Calculated properties

formula & case & theory & remark & isotropic part of the ¹H hyperfine tensor [MHz] & principal value of A(¹H) with the smallest magnitude [MHz] & A_mid(¹H) (hyperfine principal value of intermediate magnitude) [MHz] & largest-magnitude eigenvalue of the ¹H hyperfine matrix [MHz] \\
\hline
amorphous mixed oxide of indium, gallium and zinc in the atomic proportions 2:1:1 & H atom (neighbours Zn at 1.67 Å (which has 4 O), In at 1.94 Å (4 O); nearest O at 2.53 and 2.73 Å; H at 2.11 Å) at an O vacancy holding two H (charge +1; as two H on metals; the missing O was bonded to 1 In, 1 Ga and 2 Zn; nearest metals In at 1.8 Å, Zn at 2.2 Å, Zn at 2.2 Å, Ga at 2.3 Å and Zn at 3.5 Å) & HSE06 on r2SCAN geometries & a learned potential made the glass; the structure isn't a minimum in HSE06; this form is never the stable one in HSE06 & 575 & 573 & 576 & 576 \\
a-InGaZnO4 at a low density of 5.53 g/cm³ & H atom (neighbours Zn at 1.73 Å (which has 4 O), Zn at 1.76 Å (3 O); nearest O at 2.38 and 2.59 Å) at interstitial H (charge 0; as H on metal; nearest metals Zn at 1.7 Å, Zn at 1.8 Å, Ga at 2.6 Å, Ga at 3.3 Å and Zn at 3.3 Å) & LAK on r2SCAN geometries & a learned potential made the glass; this form is never the stable one in HSE06 & 593 & 592 & 594 & 595 \\
a-In-Zn-O (cation ratio In:Zn = 1:3) & H atom (neighbours Zn at 1.70 Å (which has 3 O), In at 2.03 Å (5 O); nearest O at 2.49 and 2.59 Å; H at 1.84 Å) at an O vacancy holding two H (charge +1; as two H on metals; the missing O was bonded to 2 In and 2 Zn; nearest metals Zn at 1.8 Å, Zn at 2.4 Å, In at 2.5 Å, In at 2.6 Å and Zn at 2.7 Å) & LAK on r2SCAN geometries & a learned potential made the glass; the structure isn't a minimum in HSE06; this form is never the stable one in HSE06 & 503 & 499 & 503 & 506 \\
amorphous Ga-Zn oxide (Ga:Zn = 1:1) & H atom (neighbours Ga at 1.60 Å (which has 3 O), Zn at 2.03 Å (4 O); nearest O at 2.52 and 2.71 Å) at an O vacancy holding one H (charge 0; as H on metal; the missing O was bonded to 2 Ga and 1 Zn; nearest metals Zn at 1.9 Å, Ga at 1.9 Å, Ga at 2.3 Å, Zn at 3.3 Å and Ga at 3.3 Å) & LAK on r2SCAN geometries & not checked against measurements; a learned potential made the glass; this form is never the stable one in HSE06 & 10.4 & 9.2 & 9.8 & 12.2 \\
a-In-Zn-O (cation ratio In:Zn = 1:2) & H atom (neighbours Zn at 1.77 Å (which has 4 O), Zn at 1.81 Å (5 O), Zn at 1.94 Å (4 O); nearest O at 2.25 and 2.30 Å) with the most spin in its sphere at interstitial H (charge 0; as H on metal; nearest metals Zn at 1.8 Å, Zn at 1.8 Å, Zn at 1.9 Å, Zn at 2.8 Å and In at 3.2 Å) & DFT (r2SCAN) & a learned potential made the glass; this form is never the stable one in HSE06 & 735 & 733 & 735 & 736 \\
a-Ga-Zn-O (cation ratio Ga:Zn = 5:1) & H atom (neighbours Ga at 1.55 Å (which has 3 O); nearest O at 2.71 and 2.76 Å) at an O vacancy holding one H (charge 0; as H on metal; the missing O was bonded to 3 Ga; nearest metals Ga at 1.9 Å, Ga at 1.9 Å, Ga at 2.0 Å, Ga at 3.6 Å and Zn at 3.7 Å) & LAK on r2SCAN geometries & not checked against measurements; a learned potential made the glass; this form is never the stable one in HSE06 & 102 & 97.0 & 98.0 & 112 \\
amorphous In-Ga-Zn oxide (In:Ga:Zn = 1:3:2) & H atom (neighbours Ga at 1.60 Å (which has 3 O), Zn at 1.85 Å (3 O); nearest O at 2.64 and 2.65 Å) at an O vacancy holding two H (charge +1; as one H on metal and a hydroxyl; the missing O was bonded to 2 Ga and 2 Zn; nearest metals Zn at 1.7 Å, Ga at 1.9 Å, Ga at 2.3 Å, Zn at 2.5 Å and Ga at 3.4 Å) & DFT (r2SCAN) & not checked against measurements; a learned potential made the glass; it may ionize in a larger cell; this form is never the stable one in HSE06 & 45.5 & 37.4 & 38.5 & 60.5 \\
amorphous In-Zn oxide (In:Zn = 1:1) & H atom (neighbours Zn at 1.72 Å (which has 4 O), Zn at 1.87 Å (4 O); nearest O at 2.23 and 2.31 Å) with the most spin in its sphere at interstitial H (charge 0; as H on metal; nearest metals Zn at 1.7 Å, Zn at 1.9 Å, Zn at 2.5 Å, Zn at 3.1 Å and Zn at 3.1 Å) & LAK on r2SCAN geometries & a learned potential made the glass; the structure isn't a minimum in HSE06; this form is never the stable one in HSE06 & 795 & 794 & 795 & 797 \\